formula; system; method; remark; core-level Zn 2p3/2 binding energy (from the vacuum level of the adsorbate-free surface, calibrated to one measured line) [eV]
fluorinated ZnO(10-10) (wurtzite) with F at 11.9 per nm²; "surface Zn atom (bonded to 2 F and O, and to 2 F of the adsorbate; 2.6 Å below the adsorbate-free surface's top heavy atom) beside reacted MoF6 (split into F5MoO (with O from the slab, on Zn) and F (on Zn)), coverage 0.75 per nm²"; PBEsol ΔSCF on r²SCAN+rVV10 geometries; "its lab check passed, but had no case like this; the surface is metastable, as it has a lower form; its calibration, in a metal, may not carry over; other products may be lower"; 1028.54